Calculated properties

Cu8Zn2GaGe (space group P-1) by MACE-MPA-0 (machine-learned potential) => transverse speed of sound in a polycrystal 2.012 km/s, elastic Debye temperature 287.9 K
Ta4Os3Ru (space group C2, no. 5) by PET-MAD-S 1.6 (machine-learned potential) => formation energy -0.3 eV/atom
CsRb2Au3Sb2 (space group C2/m) by r2SCAN => onset of strong absorption (10 per μm) 1.972 eV, reflectance at 589 nm 40.54 %, refractive index at 589 nm 4.294, extinction coefficient at 589 nm 0.927, refractive index at 193 nm 1.250, extinction coefficient at 193 nm 1.297
SrCuBi (space group P-6m2) by r2SCAN => volume 28 Å³/atom
Y8AuGe5 (space group I-4, no. 82), neutral gold antisite on the germanium site (AuGe) (site 1 of 2), 28-atom cell by r2SCAN+SOC => density of states within about 0.4 eV of the Fermi level 0.596 states/eV per atom
Pt5PdCu6 (space group P2/m, no. 10), substitutional aluminum on the platinum site (AlPt) (next to 8 Cu and 4 Pt), 1 in 10 by PBEsol => density of states within about 0.4 eV of the Fermi level 0.767 states/eV per atom
BaSr5Au4Zn4As8 (space group C2/m, no. 12) by PBEsol => density 7.076 g/cm³, mean distance to the nearest neighbour 2.720 Å, lattice constant a 32.23 Å, lattice constant b 4.389 Å, lattice constant c 7.594 Å, β of the conventional cell 103.6 °
Sr4CaZn(110) surface (space group P4/mmm, no. 123), 11.1 Å film by r2SCAN (remark: doubtful) => density of states within about 0.2 eV of the Fermi level 1.120 states/eV per atom